Compound; Space group; System; Functional; Result; lab value
Bi2AlCrO6; Pc; -; r²SCAN+U; volume 11.6 Å³/atom; -
ZrOSe; R-3m; -; r²SCAN+rVV10; bulk modulus 52 GPa; -
Ni4ZnGa; Amm2, no. 38; element: H; the filling of voids (a learned potential's choice of filling); H atoms taken up per formula unit 1; -
Ni2MnSe3; P63/mcm, no. 193; -; r²SCAN linear response; "magnon bandwidth by linear response 282 meV; Curie-Weiss temperature by linear response -586 K; magnon speed by linear response 57.1 km/s"; -
Mn2O3; C2/c, no. 15; -; r²SCAN+rVV10; formation energy -2.09 eV/atom; Mn2O3 (cubic, Ia-3): formation enthalpy -959 kJ/mol, or -1.988 eV/atom
Na2GeO3; Cmc21, no. 36; -; r²SCAN; formation energy -1.95 eV/atom; -
BaB2O2F4; C2, no. 5; -; HSE06; calculated band gap 8.37 eV; -
PbBiO2Cl; Cmmm; -; r²SCAN+rVV10; magnetic moment 0.00 μB/atom; -